DFT results

1. La2NiN3 [Immm]: r2SCAN meta-GGA Vzz(La) -8.65 ×10²¹ V/m², (Vxx − Vyy)/Vzz at the La site 0.57, abs(CQ) for La 43.1 MHz, highest pure quadrupole resonance frequency of lanthanum 8.93 MHz, Vzz(Ni) -9.16 ×10²¹ V/m², (Vxx − Vyy)/Vzz at the Ni site 0.59
2. orthorhombic Ga5Ru6Mg [Immm]: r2SCAN meta-GGA mean Mg Bader volume 4.8 Å3, mean Ru Bader volume 17.2 Å3, mean Ga Bader volume 11.4 Å3
3. orthorhombic ordered Na0.75Li0.25At [Cmmm]: r2SCAN shifted to the HSE06 gap with spin–orbit coupling calculated onset–gap separation (E_onset − E_gap) 0.04 eV, photon energy hν at the 10 per micron onset of direct absorption 3.96 eV, direct absorption coefficient at 589 nm 0.00 per μm, theoretical maximum power conversion efficiency of a 0.5 μm thick solar cell from direct absorption 10.6 %
4. K2CdCr2O8·2H2O [P-1]: r2SCAN meta-GGA electron effective mass mn* (density of states) 6.4 mₑ, effective density of states in the conduction band at 300 K 4e+20 cm⁻³, CB1–CB2 separation 0.07 eV, hole mass 3.7 mₑ, mh* (DOS) 3.3 mₑ, valence-band effective DOS at 300 K 1.5e+20 cm⁻³
5. tetragonal InPtRhMn [I-4m2]: r2SCAN meta-GGA Bader partial charge averaged over Mn sites 0.92 e, Bader partial charge averaged over Rh sites -0.61 e, Bader partial charge averaged over Pt sites -1.06 e, Bader partial charge averaged over In sites 0.75 e
6. LiCuNpS3 [Cmcm]: r2SCAN shifted to the HSE06 gap static index of refraction (electronic only) 2.65, high-frequency dielectric constant ε∞ 7.03, refractive index n (λ = 589 nm) 3.29, Δn(λ → ∞) 0.376, birefringence value (Δn) at λ = 589 nm 0.970, photon energy hν at the 1 per micron onset of direct absorption 2.04 eV
7. orthorhombic Al2GaPd8 [Immm]: r2SCAN meta-GGA ε2 at 0.5 eV excluding the intraband (Drude) term 96, ε2 at 0.75 eV excluding the intraband (Drude) term 49, ε2 at 1 eV excluding the intraband (Drude) term 35, ε2 at 1.25 eV excluding the intraband (Drude) term 27, ε2 at 1.5 eV excluding the intraband (Drude) term 26, ε2 at 2 eV excluding the intraband (Drude) term 20
8. Y6GaAs2Se3 [C2/m]: r2SCAN meta-GGA ε′(633 nm) 3.0, imaginary part of the dielectric function at 633 nm 6.4